{"formula": "NiSn2", "sg": "Cmce", "xc": "r²SCAN", "states at Fermi level with spin-orbit coupling [per eV per atom]": 0.39}